Simulation summary

According to r2SCAN meta-GGA, a (101̄0)-oriented surface of hexagonal In₂S₂Se (P6₁) has a surface energy of 0.41 J/m2.